Calculated properties

a-InGaZnO4 (low density, 5.53 g/cc), Zn atom (neighbours O at 1.92, 1.99 and 2.06 Å; H at 1.66 Å; nearest metal Zn at 3.21 Å; 1.66 Å from the defect) at an O vacancy holding one H (charge -1; as H on metal; the missing O was bonded to 1 In, 1 Ga and 2 Zn; nearest metals Zn at 1.9 Å, Ga at 1.9 Å, In at 2.3 Å, Zn at 2.4 Å and Ga at 3.5 Å); LAK on r²SCAN geometries (remark: such values missed their lab check; a learned potential made the glass; it may ionize in a larger cell; metals trap two of the electrons, and in HSE06 such forms are almost never as stable as charge +1); ⁶⁷Zn quadrupolar coupling constant C_Q -14.0 MHz; electric field gradient asymmetry parameter 0.47
amorphous phase of In-Ga-Zn-O with 2:2:1 cation stoichiometry, Zn atom (bonded to 4 O at 1.89 to 2.15 Å), defect-free, melt-quenched sample 5; LAK on r²SCAN geometries (remark: such values missed their lab check; a learned potential made the glass; the sign means little, as η is near 1); ⁶⁷Zn quadrupolar coupling constant C_Q 20.6 MHz
amorphous phase of In-Ga-Zn-O with 1:1:4 cation stoichiometry, Zn atom (bonded to 4 O; 3.23 Å from the defect) at interstitial H (charge +1; as a hydroxyl; nearest metals Ga at 2.5 Å, Zn at 2.5 Å, Zn at 2.6 Å, Zn at 2.7 Å and In at 2.8 Å); r2SCAN (remark: such values missed their lab check; a learned potential made the glass); ⁶⁷Zn quadrupolar coupling constant C_Q -20.9 MHz; electric field gradient asymmetry parameter 0.73
amorphous In-Zn mixed oxide with a molar In-to-Zn ratio of 1:1, Zn atom (bonded to 4 O; 3.84 Å from the defect) at interstitial H (charge -1; as H on metal; nearest metals In at 2.0 Å, In at 2.0 Å, Zn at 2.8 Å, In at 2.9 Å and In at 3.8 Å); HSE06 on r²SCAN geometries (remark: such values missed their lab check; a learned potential made the glass; usually not the lowest form at this charge); ⁶⁷Zn quadrupolar coupling constant C_Q -24.3 MHz
amorphous In-Ga-Zn oxide (In:Ga:Zn = 1:1:2), Zn atom (bonded to 4 O; 2.57 Å from the defect) at interstitial H (charge +1; as a hydroxyl; nearest metals Zn at 2.5 Å, Zn at 2.6 Å, Zn at 2.6 Å, Zn at 2.9 Å and Zn at 3.0 Å); r2SCAN (remark: such values missed their lab check; a learned potential made the glass; includes a lasting rearrangement of the glass); ⁶⁷Zn quadrupolar coupling constant C_Q 24.0 MHz; electric field gradient asymmetry parameter 0.45
amorphous phase of In-Ga-Zn-O with 5:1:6 cation stoichiometry, Zn atom (bonded to 4 O; 2.14 Å from the defect) at an O vacancy (charge 0; the missing O was bonded to 1 In, 1 Ga and 2 Zn; nearest metals Ga at 1.5 Å, In at 2.0 Å, Zn at 2.1 Å, Zn at 2.8 Å and Zn at 2.9 Å); HSE06 on r²SCAN geometries (remark: such values missed their lab check; a learned potential made the glass; the sign means little, as η is near 1); ⁶⁷Zn quadrupolar coupling constant C_Q -20.6 MHz
amorphous phase of In-Ga-Zn-O with 4:2:3 cation stoichiometry, Zn atom (bonded to 4 O; 3.85 Å from the defect) at interstitial H (charge +1; as a hydroxyl; nearest metals In at 2.6 Å, In at 2.7 Å, Zn at 2.9 Å, In at 3.2 Å and In at 3.3 Å); r2SCAN (remark: such values missed their lab check; a learned potential made the glass); ⁶⁷Zn quadrupolar coupling constant C_Q -14.4 MHz; electric field gradient asymmetry parameter 0.32
amorphous phase of In-Ga-Zn-O with 5:1:3 cation stoichiometry, Zn atom (bonded to 4 O; 3.40 Å from the defect) at an O vacancy (charge +2; the missing O was bonded to 1 Ga and 2 Zn; nearest metals Zn at 2.4 Å, Ga at 2.5 Å, Zn at 2.7 Å, Zn at 3.0 Å and Zn at 3.4 Å); LAK on r²SCAN geometries (remark: such values missed their lab check; a learned potential made the glass; includes a lasting rearrangement of the glass); ⁶⁷Zn quadrupolar coupling constant C_Q -16.7 MHz
amorphous In-Zn mixed oxide with a molar In-to-Zn ratio of 1:3, Zn atom (bonded to 3 O; to 4 O without the defect; 1.54 Å from the defect) at an O vacancy (charge 0; the missing O was bonded to 4 Zn; nearest metals Zn at 1.5 Å, Zn at 1.9 Å, Zn at 2.2 Å, Zn at 2.3 Å and Zn at 3.3 Å); LAK on r²SCAN geometries (remark: such values missed their lab check; a learned potential made the glass; includes a lasting rearrangement of the glass); ⁶⁷Zn quadrupolar coupling constant C_Q 18.3 MHz
amorphous phase of In-Ga-Zn-O with 1:3:2 cation stoichiometry, Zn atom (neighbours O at 1.84, 1.86 and 2.16 Å; nearest metal Ga at 2.82 Å; 2.75 Å from the defect) at an O vacancy (charge +2; the missing O was bonded to 2 In and 2 Zn; nearest metals In at 2.0 Å, In at 2.2 Å, Zn at 2.7 Å, Zn at 3.2 Å and Zn at 3.7 Å); LAK on r²SCAN geometries (remark: such values missed their lab check; a learned potential made the glass); ⁶⁷Zn quadrupolar coupling constant C_Q -50.1 MHz; electric field gradient asymmetry parameter 0.60
amorphous phase of In-Ga-Zn-O with 2:1:2 cation stoichiometry, Zn atom (neighbours O at 1.91, 1.92, 1.95 and 1.98 Å; nearest metal Zn at 2.81 Å; 2.4 Å from the defect) at interstitial H (charge +1; as a hydroxyl; nearest metals Zn at 2.4 Å, In at 2.5 Å, Ga at 2.5 Å, Ga at 2.5 Å and Zn at 2.6 Å); HSE06 on r²SCAN geometries (remark: such values missed their lab check; a learned potential made the glass); ⁶⁷Zn quadrupolar coupling constant C_Q 17.4 MHz; electric field gradient asymmetry parameter 0.89
amorphous phase of In-Ga-Zn-O with 1:3:6 cation stoichiometry, Zn atom (bonded to 4 O; 3.17 Å from the defect) at an O vacancy (charge +2; the missing O was bonded to 1 Ga and 3 Zn; nearest metals Zn at 2.1 Å, Zn at 2.4 Å, Ga at 2.5 Å, Ga at 2.9 Å and Zn at 3.2 Å); r2SCAN (remark: such values missed their lab check; a learned potential made the glass; the structure isn't a minimum in HSE06; includes a lasting rearrangement of the glass); ⁶⁷Zn quadrupolar coupling constant C_Q -30.5 MHz; electric field gradient asymmetry parameter 0.06
amorphous phase of In-Ga-Zn-O with 2:1:3 cation stoichiometry, Zn atom (bonded to 6 O at 1.98 to 2.38 Å), defect-free, melt-quenched sample 2; r2SCAN (remark: such values missed their lab check; a learned potential made the glass); ⁶⁷Zn quadrupolar coupling constant C_Q 19.0 MHz; electric field gradient asymmetry parameter 0.48